First-principles data

Formula	Space group	System	Method	Remark	Result
abstraction RuH2(PF3)4(g) + H(g) → RuH(PF3)4(g) + H2(g)	-	-	ωB97M-V//ωB97X-D3(BJ)	this method missed its lab check on activation energies	ΔH‡ (298 K, doublet path, vs. separated reactants) 3.4 kJ/mol
aqueous oxidation of the Ge-Ge bond of Ge(OGeH3)3-GeH3 (a cluster model of germanium under its native oxide) by HO2⁻	-	3 further explicit waters, etchant at 1 mol/L, multistep oxidation	r2SCAN-D4/SMD//B3LYP-D4	this method missed its lab check; the change with temperature is unreliable; ωB97M-V's barriers for Ge and SiGe are far above those from measured etch rates	lg(k/s⁻¹) per bond from Eyring theory at 80 °C and c(etchant) = 1 mol/L 7.8
AlN(0001) with three F for every four top Al atoms, after adsorption of 2.0 HF per nm²	-	reaction HF(g) → HF(surface, split or whole), 1.00 nm² cell	(RPA+rSE)@PBEsol//r2SCAN+rVV10	not checked against measurements; a rebuilt layer, which a real surface needn't reach; the polar slab has an unscreened field	mean ΔE_rxn from zero up to this coverage -2.06 eV
4H-silicon carbide	-	calcium on the silicon site (Ca_Si), 4H polytype, charge 0, spin 1, on the quasi-cubic site of Si, about Cs symmetry, nucleus: C with 4 Si at 1.87 to 1.90 Å, 2.78 Å from the atom with the most spin, mean of 2 alike	r2SCAN on HSE06 geometries	in a test radical the isotropic part was over 25% off the all-electron value	¹³C isotropic hyperfine parameter a_iso 10.3 MHz; anisotropic ¹³C HFC A_aniso (A∥ = A_iso + 2A_aniso) 2.95 MHz
the product complex of the gas-phase ligand exchange Ti(CH3CH(CH3)O)4 + SiH2Cl2 → Ti(CH3CH(CH3)O)3Cl + SiH2ClOCH(CH3)2	-	singlet	ωB97X-D3(BJ)	-	d(Si–O) for the bond formed by the reaction 1.71 Å; Mayer bond order of the Si–O bond formed in the reaction 0.86
hydroxylated anatase TiO2(001) with 4.7 terminal OH groups per nm²	-	band of the Ti-O stretch of OH bonded to Ti (the lower in wavenumber of 2 such; 3 modes per cell), 1.3 nm² cell	r2SCAN+rVV10	the real surface's full reconstruction is left out	average length of the stretching bonds 1.843 Å; Cartesian IFC between the bonded atoms in the bond direction 16.7 eV/Å²; weight of the assigned motion in the band 77 %
amorphous In-Ga oxide (In:Ga = 1:5)	-	Ga atom (bonded to 4 O; 2.11 Å from the defect) at an O vacancy with two H 4.0 and 5.8 Å away (charge +2; as one H on metal and a hydroxyl; the missing O was bonded to 3 Ga; the metals nearest to the vacant site are Ga at 2.1 Å, Ga at 2.2 Å, Ga at 2.6 Å, Ga at 2.8 Å and Ga at 3.0 Å)	r2SCAN	such values missed their lab check; a learned potential made the glass; includes a lasting rearrangement of the glass; the sign means little, as η is near 1	C_Q (e²qQ/h) of ⁷¹Ga 20.3 MHz; EFG tensor asymmetry 0.94
Ni(CH2CHCH2)(CH2CCH2)–H bond-breaking step Ni(CH2CHCH2)2* → Ni(CH2CHCH2)(CH2CCH2)* + H* on Ni-terminated δ-Ni2Si(100) (b < a < c) with 13.4 Si nm⁻² preadsorbed	-	1.05 nm² cell	rev-vdW-DF2	the barrier may be far too high, as the path may not begin at the reactant's lowest pose; the surface itself rearranges; DFT didn't follow the whole path	TS C···H distance (bond cleavage) 1.59 Å; imaginary frequency of the transition state (magnitude, rigid slab) 1057 cm^-1; Bader charge on the adsorbate in the transition state (net) -2.08 e; zero-point energy correction to the forward activation energy -0.20 eV
ordered inverse spinel dizinc stannate	P4122, tetragonal	Zn-site K, on the 4c site with 4 O neighbours at a mean 1.99 Å	HSE06	-	nearest-neighbour K–O distance, charge state +1 2.30 Å; magnitude of the K displacement from its lattice site for defect charge +1 0.11 Å; nearest-neighbour K–O distance, charge state 0 2.27 Å; magnitude of the K displacement from its lattice site for defect charge 0 0.15 Å; nearest-neighbour K–O distance, charge state -1 2.30 Å; magnitude of the K displacement from its lattice site for defect charge -1 0.04 Å
bare tetragonal W2N(001), of the β-Mo2N type	-	ordered monolayer of the phosphonic acid C4H11O3P (R-PO(OH)2 → RPO3H* + ½ H2, R = butyl), 3.64 molecules per nm², 2 per cell	rev-vdW-DF2	-	number of gauche torsions along the tails, N_g 0 per cell; ⟨N_bonds⟩ (molecule–surface) 2.5 per molecule; average O–W bond length (molecule–surface) 2.20 Å
CaO (bulk)	Fm-3m	etch reaction CaO(s) + 2 CH3OH(g) → Ca(OCH3)2(g) + H2O(g)	HSE06-D3(BJ)//r2SCAN+rVV10	only r2SCAN+rVV10 has a lab check's verdict	overall reaction energy per atom removed 2.94 eV
hydroxylated α-Al2O3(0001), with 15.3 bridging OH per nm²	-	ordered monolayer of the silanetriol C6H3F5O3Si (O-H* + R-Si(OH)3 → O-Si(OH)2R* + H2O, R = pentafluorophenyl), 2.56 molecules per nm², 1 per cell	rev-vdW-DF2	this kind of calculation missed its lab check; such tilts were far too large; the silanes aren't cross-linked	chain tilt θ_t away from the perpendicular to the surface 50 °